borophosphosilicate glass with a 3:2:14 molar ratio of boron to phosphorus to silicon (model composition Si28B6P4O75), reaction B-O + HF → B-F + H-O of one molecule with one B-O bond, lowest among the bonds of this kind examined
functional: rev-vdW-DF2 on r2SCAN+rVV10 geometries
remark: the same calculation in r2SCAN+rVV10 missed its lab check on reaction energies; the glass is a bond-switching model; the attacked bond doesn't fully break
reaction energy (from the free gas and the empty glass, negative if favourable): -1.05 eV

TaRuSi (#46), r2SCAN-relaxed structure, c < a < b
functional: PBEsol + Boltzmann transport with a constant mean free path
remark: the same calculation in r2SCAN missed its lab check; so anisotropic that a polycrystal's value can lie far from the mean
ordinary weak-field Hall coefficient at 295 K (negative if electron-like) (field along a): -18.1 ×10⁻¹⁰ m³/C
ordinary weak-field Hall coefficient at 295 K (negative if electron-like) (field along b): -5.28 ×10⁻¹⁰ m³/C
ordinary weak-field Hall coefficient at 295 K (negative if electron-like) (field along c): -3.31 ×10⁻¹⁰ m³/C
ordinary weak-field Hall coefficient at 295 K (negative if electron-like) (averaged over directions): -8.88 ×10⁻¹⁰ m³/C

H interstitial near the m-HfO2(001)/a-SiO2 interface, 0.6 Å into the monoclinic HfO2 from interface 2, bonded to 1 O at charge +2, bonded to 1 Hf + 1 Si at charge -1, Fermi level at the VBM of monoclinic HfO2, against H2 molecules
functional: HISS
remark: one site in one model; a lower state of another sort isn't counted; the H stays a proton, with its electrons on the stack's own atoms; not checked against measurements
formation energy (charge 0): 2.23 eV

SiF4 on Si-terminated CoSi2(111)
functional: optB88-vdW//rev-vdW-DF2
remark: the same calculation in rev-vdW-DF2 missed its lab check on binding energies
harmonic free energy of adsorption at 10 Pa (200 °C): 0.80 eV
harmonic free energy of adsorption at 10 Pa (300 °C): 1.00 eV
harmonic free energy of adsorption at 10 Pa (400 °C): 1.21 eV

amorphous HfO2 with 6.7 OH/nm², full inhibitor layer of 1,3-dimethylimidazol-2-ylidene (bound by IMe + H* → C5H9N2*), A = 1.19 nm², θ = 0.8 molecules nm⁻²
functional: r2SCAN+rVV10
remark: one more molecule would fit; one patch of a glass that a learned potential made
highest occupied level of the slab (relative to vacuum): -4.90 eV
lowest unoccupied level of the slab (relative to vacuum): -1.46 eV

amorphous Si3N4 with 4.3 NH2 and 4.3 NH per 100 Å² of surface, inhibitor layer of pivalic acid (bound by tBuCOOH + NH2* → C5H9O2* + NH3), 1.16 nm² supercell
functional: r2SCAN+rVV10
remark: this method missed its lab check on layers' densities and losses; one patch of a glass that a learned potential made; the slab has a lower form
saturation coverage (until sites run out or further molecules gain over 0.6 eV less than the first): 3.4 molecules per nm²

rutile-phase TiO2, (100) film strained 50% of the way to the lattice of RuO2, space group Pnn2
functional: DD-PBE0 on r2SCAN+rVV10 geometries
remark: not checked against measurements
calculated band gap: 3.02 eV

gas-phase reaction Si(NMe2)3(OMe) → SiH(NMe2)3 + HCHO
functional: ωB97M(2)//PBE0-D3(BJ)
remark: not checked against measurements
reaction enthalpy at 298 K: 202.7 kJ/mol